Simulation summary

Compound  Symmetry  System  Method  Result
Sn₂PtS₄Se₂  C2/m, no. 12  +1% biaxial (100) strain at constant perpendicular cell length  HSE06+D3(BJ)  computed band gap 1.15 eV
Cs₂ZrF₆  P3̄m1, no. 164  constrained to the Cs₂TiF₆ lattice  DFT-HSE06  computed band gap 9.14 eV
CsRbAuBr  F4̄3m, no. 216  -  DFT-HSE06  computed smallest direct gap 3.896 eV
Zr₈CN  Fm3̄m, no. 225  -  TPSS  density of states within about 0.2 eV of the Fermi level 1.012 states/eV per atom